DFT results

[ωB97M-V//ωB97X-D3(BJ)] gas-phase dissociative electron attachment e⁻ + Hf(NHMe)(OMe)3 → Hf(OMe)3⁻ + NHMe (remark: not checked against measurements): thermochemical threshold E_th(0 K) = 3.85 eV
[detailed balance with unit sticking on optB88-vdW//rev-vdW-DF2] adsorbed Ni(CO)4 on Ni(111) (remark: the same calculation in rev-vdW-DF2 missed its lab check on binding energies; some starts fell apart, so it may be short-lived): common logarithm of the desorption rate coefficient k_des in s⁻¹ at 200 °C = -11.1, common logarithm of the desorption rate coefficient k_des in s⁻¹ at 300 °C = -6.2, common logarithm of the desorption rate coefficient k_des in s⁻¹ at 400 °C = -2.8
[rev-vdW-DF2] reaction Al(N(CH3)2)2(Cp)* → Al(N(CH3)2)2* + (Cp)* on Al-terminated θ-CuAl2(001) (remark: this method puts whole depositions too far uphill): reaction energy at infinite separation of the adsorbed species = -0.13 eV
[PBEsol ΔSCF on r2SCAN+rVV10 geometries] OH-terminated m-ZrO2(-111) (4.5 bridging OH nm⁻²), surface Zr atom (bonded to 6 O; 1.4 Å below the adsorbate-free surface's top heavy atom) beside reacted SiMe3Cl (split into C3H9Si (on O) and Cl (on Zr)), surface concentration Γ = 0.75 nm⁻² (remark: its lab check passed, but had no case like this; its calibration, in a metal, may not carry over; other products may be lower; less sure for a transition metal in a compound): Zr 3d5/2 XPS binding energy referred to the vacuum level of the surface before adsorption and calibrated to a single measured peak = 186.12 eV